Simulation summary

HSE06 on r2SCAN geometries run on amorphous Ga-Zn oxide (Ga:Zn = 1:1), O atom (bonded to 1 Ga and 3 Zn; 3.30 Å from the defect) at interstitial H (charge -1; as a hydroxyl; nearest metals Zn at 2.4 Å, Ga at 2.5 Å, Ga at 2.6 Å, Zn at 2.6 Å and Ga at 2.9 Å) (remark: such values missed their lab check; a learned potential made the glass; metals trap two of the electrons) finished: ¹⁷O quadrupolar coupling constant C_Q = -1.60 MHz
HSE06 ΔSCF on r2SCAN geometries run on 4H-SiC [P63mc, No. 186], complex formed by F replacing C and Mg replacing Si, 4H polytype, charge +1, on the Si site with 4 C at 1.88 to 1.89 Å and the C site with 4 Si at 1.88 to 1.90 Å, atom: C with 3 Si at 1.81 to 1.83 Å and 1 Mg at 2.05 Å, 2.1 Å from the defect (remark: such values missed their lab check) finished: C 1s binding energy shift with respect to the corresponding site in the pristine bulk = -0.93 eV, C 1s XPS chemical shift vs. the mean of all carbon sites in the defect-free crystal = -0.96 eV
HSE06-D3(BJ)//r2SCAN+rVV10 run on clean Ge(001)-(2×1) apart from the reaction site, reaction BCl* → B* + Cl* (decomposition of an adsorbed fragment; the group's Cl moves to a surface Ge atom that is bonded to its site) bridging neighbouring atoms of two dimers in one row (Ge and Ge), 2.56 nm² cell (remark: r2SCAN+rVV10 missed its lab check on barriers; the reference surface relaxed to a lower form; the surface rearranged as it relaxed) finished: barrier height = 1.58 eV, reverse barrier = 0.89 eV
HSE run on wurtzite ZnO [P63mc, No. 186], Pt diffusing interstitially, path: the lowest for long-range travel within one plane, charge 0 (remark: not checked against measurements) finished: migration energy barrier = 1.38 eV
r²SCAN run on amorphous In-Ga oxide (In:Ga = 1:5), In atom (bonded to 6 O; 3.98 Å from the defect) at an O vacancy holding two H (charge +2; as one H on metal and a hydroxyl; the missing O was bonded to 1 In and 2 Ga; nearest metals Ga at 1.8 Å, Ga at 1.9 Å, In at 2.5 Å, Ga at 3.2 Å and Ga at 3.6 Å) (remark: such values missed their lab check, which had only other elements; a learned potential made the glass) finished: QCC C_Q for In-115 = 195 MHz, asymmetry parameter η of the electric field gradient tensor = 0.76
DD-PBE0 on HSE06 geometries run on zincblende GaP [F-43m, No. 216], Cr replacing Ga, charge -2, spin 5/2, about Td symmetry, nucleus: Ga with 4 P at 2.35 to 2.36 Å, 7.72 Å from the atom with the most spin, mean of 12 alike finished: local spin population from Voronoi analysis = 0.004 electrons
r²SCAN run on amorphous In-Ga-Zn-O (In:Ga:Zn = 4:2:3), O atom (neighbours Zn at 2.00 Å (which has 3 O), Zn at 2.10 Å (4 O), In at 2.12 Å (3 O), In at 2.21 Å (6 O); 2.72 Å from the defect) at an O vacancy holding one H (charge 0; as H on metal; the missing O was bonded to 2 In and 2 Zn; nearest metals In at 1.9 Å, Zn at 2.2 Å, In at 2.3 Å, Zn at 2.3 Å and In at 3.3 Å) (remark: a learned potential made the glass; this form is never the stable one in HSE06) finished: integrated s spin density within the atom's PAW sphere = 0.004 electrons, l = 1 projected spin population in the atom's PAW augmentation sphere = 0.038 electrons
rev-vdW-DF2 run on bare monoclinic ZrO2(001) substrate, ordered monolayer of the amine C4H11N (R-NH2 → RNH2*, R = butyl), 3.73 molecules per nm², 1 per cell (remark: not checked against measurements; the surface may rebuild to a lower form) finished: reaction energy per molecule relative to the uncoated surface and gas-phase molecules (negative = favorable) = -1.68 eV, area-normalized reaction energy with respect to the uncoated substrate and the vapor (negative values favorable) = -6.3 eV/nm²
GGA-PBEsol run on adsorbed palladium cluster of 5 atoms on clean RuAl(110), unreacted with the surface (remark: the same calculation in r2SCAN+rVV10 missed its lab check) finished: ΔE(upright or heaped − flat-lying) = 1.48 eV
r²SCAN run on an O vacancy with 2 N in place of 2 O beside it near the interface of amorphous ZrO2 on amorphous Al2O3, 0.1 Å into the amorphous Al2O3 from interface 1 (remark: one site in one model; a metastable level in HSE06; involves a charge at which two N have bonded as N2 or its anion; a nearby site is lower; a lower state of another sort isn't counted; includes a wider rearrangement of the stack; the same calculation in HSE06 missed its lab check) finished: ε(+5/+4) − E_VBM, a-ZrO2 = 1.47 eV
binary-encounter-Bethe (BEB) theory on G0W0 levels//ωB97X-D3(BJ) run on gaseous ReS, name: rhenium monosulfide (remark: not checked against measurements; a ground state's spin is unsure) finished: peak total electron-impact ionisation cross-section = 11.2 Å², electron impact energy at maximum σ_ion = 58 eV
transition-state theory on r2SCAN+rVV10 run on noncrystalline Ta2O5 surface with 4.7 OH per 100 Å², etch step *Ta + *OH + HF(g) + HF(g) → *Ta-F + HF(g) + H2O(g) (HF turning OH into H2O, with a second HF as the proton's relay), at a site with one Ta that starts bonded to O at 1.88, O at 1.89, O at 1.90, O at 1.91 and O at 2.05 Å, 1.27 nm² cell (remark: not checked against measurements; a barrierless path may exist; a higher saddle may lie on the way; a lower path may exist; one patch of a glass that a learned potential made; the products lie above the transition state; the surface is metastable, as it has a lower form) finished: log10 of the rate constant in s⁻¹ for reaction from the adsorbed state at 25 °C = 4.5, log10 of the rate constant in s⁻¹ for reaction from the adsorbed state at 250 °C = 8.1, log10 of the rate constant in s⁻¹ for reaction from the adsorbed state at 600 °C = 10.1
GGA-PBEsol run on single titanium atom on the (110) face of vanadium finished: shortest adatom–V bond length at the global-minimum site = 2.08 Å, height above the topmost atom of the clean surface at the most stable adsorption site = 1.75 Å, Bader charge at the lowest-energy site = 0.35 e, magnitude of the adatom's Hirshfeld magnetic moment (spin only) at the lowest-energy site = 0.00 μB
GGA-PBEsol run on sphalerite-type Zn0.67Mg0.33O with S on 2.08% of the anion positions, stress-free, one quasi-random Zn32Mg16O47S cell (remark: not checked against measurements) finished: energy above the wurtzite phase = 23.2 meV per formula unit
HSE06 ΔSCF on r2SCAN geometries run on hafnon (HfSiO4), complex formed by F replacing O and an O monovacancy, charge -1, atom: Hf with 6 O at 2.09 to 2.31 Å and 1 F at 2.21 Å, 2.2 Å from the defect (remark: such values missed their lab check, which had only other elements; the frozen core may make Hf's shifts 10 to 20% too large) finished: change in hafnium 4f binding energy from its perfect-crystal value = -1.03 eV
PBEsol (partly with r2SCAN force constants) + T-matrix and Boltzmann transport run on zinc-blende InP [F-43m], Cr on In's site, neutral, 3 unpaired electrons, 1e20 defects/cm³, 300 K, relaxation-time approximation (remark: the same calculation in r2SCAN missed its lab check; leaves out scattering by the defect's spin or reorientation; rough, as its electronic state depends on the k-points; sensitive to a small gap between the defect's levels) finished: frequency below which phonons contribute 50% of κ_L = 1.6 THz, MFP at the 50% point of the phonon thermal conductivity accumulation function = 56 nm